Task: estimate the RPA@r2SCAN result for tetragonal CaCo2Si2 (space group I4/mmm).
Answer: energy of formation -0.49 eV/atom

Task: estimate the r2SCAN result for AuPd2SnBi (space group P3m1).
Answer: energy of formation -0.01 eV/atom